First-principles data

When the (110) facet of Y₃Te₂Se in I4/mmm, no. 139 (11.8 Å thick layer) is calculated with HSE06 (remark: doubtful: it includes the strain energy of another functional's geometry), the surface energy is 0.34 J/m2.

We ran r2SCAN on the (100) facet of SrPdZnGa₂ in I4̄m2, no. 119 (4.4 Å thick layer) and found that its surface energy is 0.93 J/m2.

When the (010) surface of Ba2SeTe in Pmmn (6.8 Å film) is calculated with SevenNet-0 (machine-learned potential), the surface energy is 0.19 J/m2.

We ran PBEsol on the (010) facet of InAlBSb₃ in Cm, no. 8 (4.2 Å thick layer) and found that its surface energy is 0.47 J/m2.

When the (100) facet of Cs₂RbMnO₄ in Imm2, no. 44 (12.5 Å thick layer) is calculated with r2SCAN, the surface energy is 0.35 J/m2.

When the (010) facet of In₅N₂AsSb₂ in Cm, no. 8 (6.0 Å thick layer) is calculated with N12 (remark: doubtful: it includes the strain energy of another functional's geometry), the surface energy is 0.40 J/m2.

When the (10-10) surface of BaLa3 in R-3m (10.8 Å film) is calculated with AM05, the surface energy is 0.83 J/m2.

We ran r2SCAN on the (110) facet of La₂Sb in Pnma, no. 62 (8.1 Å thick layer) and found that its surface energy is 0.76 J/m2.